Calculated properties

1. gas-phase reaction GeMe3(NEtMe) → GeMe3(NHMe) + C2H4: transition-state theory on CCSD(T)//PBE0-D3(BJ) (remark: not checked against measurements) log10 of the high-pressure rate constant in s⁻¹ (200 °C) -15.5, log10 of the high-pressure rate constant in s⁻¹ (300 °C) -10.5, log10 of the high-pressure rate constant in s⁻¹ (400 °C) -7.0
2. gas-phase reaction Nb(NtBu)(NMe2)3 → Nb(NtBu)H(NMe2)2 + MeN=CH2: transition-state theory on r2SCAN-D4//PBE0-D3(BJ) (remark: not checked against measurements; the saddle lies below the separated products) log10 of the high-pressure rate constant in s⁻¹ (200 °C) -6.6, log10 of the high-pressure rate constant in s⁻¹ (300 °C) -3.1, log10 of the high-pressure rate constant in s⁻¹ (400 °C) -0.6